DFT results

binary-encounter-Bethe (BEB) theory on Hartree-Fock orbitals with an ωB97M-V threshold run on gaseous TaCl5(PH3), name: pentachloro(phosphine)tantalum (remark: not checked against measurements; Hartree-Fock's electronic state may differ from DFT's) finished: electron-impact ionization rate constant (Maxwellian EEDF, T_e = 2 eV) = 3.3e-16 m³/s, electron-impact ionization rate constant (Maxwellian EEDF, T_e = 3 eV) = 3.5e-15 m³/s, electron-impact ionization rate constant (Maxwellian EEDF, T_e = 5 eV) = 2.7e-14 m³/s, electron-impact ionization rate constant (Maxwellian EEDF, T_e = 10 eV) = 1.5e-13 m³/s
binary-encounter-Bethe (BEB) theory on Hartree-Fock orbitals with an ωB97M-V threshold run on gaseous Y(SH), name: (sulfanyl)yttrium (remark: not checked against measurements; Hartree-Fock's electronic state may differ from DFT's) finished: electron-impact ionization rate constant (Maxwellian EEDF, T_e = 2 eV) = 2.8e-15 m³/s, electron-impact ionization rate constant (Maxwellian EEDF, T_e = 3 eV) = 1.1e-14 m³/s, electron-impact ionization rate constant (Maxwellian EEDF, T_e = 5 eV) = 4.1e-14 m³/s, electron-impact ionization rate constant (Maxwellian EEDF, T_e = 10 eV) = 1.3e-13 m³/s
binary-encounter-Bethe (BEB) theory on Hartree-Fock orbitals with an ωB97M-V threshold run on gaseous GeH(NMe2)2, name: bis(dimethylamido)hydridogermanium (remark: not checked against measurements) finished: electron-impact ionization rate constant (Maxwellian EEDF, T_e = 2 eV) = 9.1e-16 m³/s, electron-impact ionization rate constant (Maxwellian EEDF, T_e = 3 eV) = 5.2e-15 m³/s, electron-impact ionization rate constant (Maxwellian EEDF, T_e = 5 eV) = 2.8e-14 m³/s, electron-impact ionization rate constant (Maxwellian EEDF, T_e = 10 eV) = 1.4e-13 m³/s
binary-encounter-Bethe (BEB) theory on Hartree-Fock orbitals with an ωB97M-V threshold run on gaseous CF2CFCF2, name: pentafluoroallyl radical (remark: not checked against measurements) finished: electron-impact ionization rate constant (Maxwellian EEDF, T_e = 2 eV) = 1.6e-16 m³/s, electron-impact ionization rate constant (Maxwellian EEDF, T_e = 3 eV) = 9.6e-16 m³/s, electron-impact ionization rate constant (Maxwellian EEDF, T_e = 5 eV) = 5.9e-15 m³/s, electron-impact ionization rate constant (Maxwellian EEDF, T_e = 10 eV) = 3.7e-14 m³/s
binary-encounter-Bethe (BEB) theory on Hartree-Fock orbitals with an ωB97M-V threshold run on gaseous AlCl3(NMe3), name: trichloro(trimethylamine)aluminium (remark: not checked against measurements) finished: electron-impact ionization rate constant (Maxwellian EEDF, T_e = 2 eV) = 3e-16 m³/s, electron-impact ionization rate constant (Maxwellian EEDF, T_e = 3 eV) = 3.1e-15 m³/s, electron-impact ionization rate constant (Maxwellian EEDF, T_e = 5 eV) = 2.4e-14 m³/s, electron-impact ionization rate constant (Maxwellian EEDF, T_e = 10 eV) = 1.4e-13 m³/s
binary-encounter-Bethe (BEB) theory on Hartree-Fock orbitals with an ωB97M-V threshold run on gaseous GaMe(OMe), name: methoxo(methyl)gallium (remark: not checked against measurements) finished: electron-impact ionization rate constant (Maxwellian EEDF, T_e = 2 eV) = 4.2e-16 m³/s, electron-impact ionization rate constant (Maxwellian EEDF, T_e = 3 eV) = 2.6e-15 m³/s, electron-impact ionization rate constant (Maxwellian EEDF, T_e = 5 eV) = 1.4e-14 m³/s, electron-impact ionization rate constant (Maxwellian EEDF, T_e = 10 eV) = 7.1e-14 m³/s
binary-encounter-Bethe (BEB) theory on Hartree-Fock orbitals with an ωB97M-V threshold run on gaseous SiHBr, name: bromosilylene (remark: not checked against measurements) finished: electron-impact ionization rate constant (Maxwellian EEDF, T_e = 2 eV) = 3.8e-16 m³/s, electron-impact ionization rate constant (Maxwellian EEDF, T_e = 3 eV) = 2.8e-15 m³/s, electron-impact ionization rate constant (Maxwellian EEDF, T_e = 5 eV) = 1.6e-14 m³/s, electron-impact ionization rate constant (Maxwellian EEDF, T_e = 10 eV) = 7.1e-14 m³/s
binary-encounter-Bethe (BEB) theory on Hartree-Fock orbitals with an ωB97M-V threshold run on gaseous InMe(SiMe3), name: methyl(trimethylsilyl)indium (remark: not checked against measurements) finished: electron-impact ionization rate constant (Maxwellian EEDF, T_e = 2 eV) = 1.6e-15 m³/s, electron-impact ionization rate constant (Maxwellian EEDF, T_e = 3 eV) = 7.7e-15 m³/s, electron-impact ionization rate constant (Maxwellian EEDF, T_e = 5 eV) = 3.6e-14 m³/s, electron-impact ionization rate constant (Maxwellian EEDF, T_e = 10 eV) = 1.6e-13 m³/s
binary-encounter-Bethe (BEB) theory on Hartree-Fock orbitals with an ωB97M-V threshold run on gaseous HfMe(OMe), name: methoxo(methyl)hafnium (remark: not checked against measurements; Hartree-Fock's electronic state may differ from DFT's) finished: electron-impact ionization rate constant (Maxwellian EEDF, T_e = 2 eV) = 1.9e-15 m³/s, electron-impact ionization rate constant (Maxwellian EEDF, T_e = 3 eV) = 8e-15 m³/s, electron-impact ionization rate constant (Maxwellian EEDF, T_e = 5 eV) = 3.2e-14 m³/s, electron-impact ionization rate constant (Maxwellian EEDF, T_e = 10 eV) = 1.2e-13 m³/s
binary-encounter-Bethe (BEB) theory on Hartree-Fock orbitals with an ωB97M-V threshold run on gaseous PH2(tBu), name: (tert-butyl)phosphine (remark: not checked against measurements) finished: electron-impact ionization rate constant (Maxwellian EEDF, T_e = 2 eV) = 3.7e-16 m³/s, electron-impact ionization rate constant (Maxwellian EEDF, T_e = 3 eV) = 2.9e-15 m³/s, electron-impact ionization rate constant (Maxwellian EEDF, T_e = 5 eV) = 1.9e-14 m³/s, electron-impact ionization rate constant (Maxwellian EEDF, T_e = 10 eV) = 1e-13 m³/s
binary-encounter-Bethe (BEB) theory on Hartree-Fock orbitals with an ωB97M-V threshold run on gaseous WSF, name: fluorosulfidotungsten (remark: not checked against measurements; Hartree-Fock's electronic state may differ from DFT's) finished: electron-impact ionization rate constant (Maxwellian EEDF, T_e = 2 eV) = 3.1e-16 m³/s, electron-impact ionization rate constant (Maxwellian EEDF, T_e = 3 eV) = 2.4e-15 m³/s, electron-impact ionization rate constant (Maxwellian EEDF, T_e = 5 eV) = 1.5e-14 m³/s, electron-impact ionization rate constant (Maxwellian EEDF, T_e = 10 eV) = 7e-14 m³/s
binary-encounter-Bethe (BEB) theory on Hartree-Fock orbitals with an ωB97M-V threshold run on gaseous AsH(vinyl), name: hydrido(vinyl)arsenic (remark: not checked against measurements) finished: electron-impact ionization rate constant (Maxwellian EEDF, T_e = 2 eV) = 4.7e-16 m³/s, electron-impact ionization rate constant (Maxwellian EEDF, T_e = 3 eV) = 3.1e-15 m³/s, electron-impact ionization rate constant (Maxwellian EEDF, T_e = 5 eV) = 1.7e-14 m³/s, electron-impact ionization rate constant (Maxwellian EEDF, T_e = 10 eV) = 7.4e-14 m³/s